DFT results

| Compound | System | Method | Remark | Result |
|---|---|---|---|---|
| a-Al₂O₃ with a surface OH coverage of 7.2 per nm² | reaction O-H* + MoO2Cl2 → O-MoO2Cl* + HCl at a full inhibitor layer of 1,2,4-triazole (bound by triazole + OH* → C2H2N3* + H2O; 2.7 per nm²), 1.11 nm² supercell, gas pressure 10 Pa | transition-state theory on optB88-vdW//r²SCAN+rVV10 | not checked against measurements; one patch of a glass that a learned potential made; the slab has a lower form; with estimated vibrations | Arrhenius activation energy for desorption of the gaseous product at 400 °C 0.32 eV; log10(k_des/s⁻¹) of the gaseous product at 400 °C 12.7 |
| a bilayer of WSSe (Se-W-S from the bottom) on MoSSe (S-Mo-Se from the bottom) in AbA CbC stacking | sites lettered from the bottom, anions in capitals, strained to a common lattice | optB86b-vdW | not checked against measurements | out-of-plane potential difference (top minus bottom, in vacuum) 54.7 mV; interlayer C-mode frequency (rigid-layer approximation) 10.2 cm^-1; interlayer breathing frequency ωLB in the rigid-layer model 26.9 cm^-1 |
| a-InGaZnO₄ (cooling rate 3 K/ps) | O atom (bonded to 2 In and 2 Zn at 1.96 to 2.41 Å), sample 2, generated by quenching, no defect introduced | LAK on r²SCAN geometries | such values missed their lab check; a learned potential made the glass | ¹⁷O quadrupolar coupling constant C_Q 2.45 MHz |
| CH₃C(CH₃)NH₂(ads) → CH₃C(CH₃)NH(ads) + H(ads) on the Rh(111) surface | - | optB88-vdW//rev-vdW-DF2 | the same calculation in rev-vdW-DF2 missed its lab check | barrier height from the adsorbed reactant to the transition state 1.28 eV |
| a-In–Ga–Zn–O with cation ratio In:Ga:Zn = 3:2:1 | Ga atom (bonded to 4 O; 3.66 Å from the defect) at interstitial H (charge +1; as a hydroxyl; nearest metals Ga at 2.4 Å, Ga at 2.7 Å, In at 2.8 Å, Ga at 3.1 Å and Ga at 3.4 Å) | HSE06 on r²SCAN geometries | such values missed their lab check; a learned potential made the glass | ⁷¹Ga NMR quadrupolar coupling parameter C_Q 10.8 MHz |
| pristine (100) surface of TiN | reaction AlMe3 → C3H8Al* + H* (by C-H scission, with the H going to the surface's N; AlMe3 = trimethylaluminium), 1.16 nm² supercell | r²SCAN+rVV10 | the product is barely a minimum | d(H–N) of the new bond in the product 1.08 Å |
| the gas-phase dissociative ionization e⁻ + GeOCl2 → GeCl2⁺ + O + 2 e⁻ | - | r²SCAN-D4//ωB97X-D3(BJ) | not checked against measurements | Eth (thermochemical, 0 K) 13.43 eV |
| H2S adsorbed on bare amorphous HfO2 | coverage 0.84 per nm², reacted: split into SH (on Hf) and H (on O), 1 S-H bond opened | RPBE-D3//r²SCAN+rVV10 | not checked against measurements; one small patch, and a learned potential made the glass; other products may be lower | energy change on reactive adsorption of the gas-phase molecule (negative if exothermic) -1.70 eV |